DFT results

| Compound | Space group | Case | Theory | Remark | Surface formation energy [J/m²] |
|---|---|---|---|---|---|
| Heusler ZrNi₂Ga(110) surface | - | 4.3 Å thick layer | rev-vdW-DF2 | doubtful: it includes the strain energy of another functional's geometry | 1.8 |
| RuIr4 | I4/m | (110) surface, 12.8 Å film | MACE-MPA-0 (machine-learned potential) | - | 3.1 |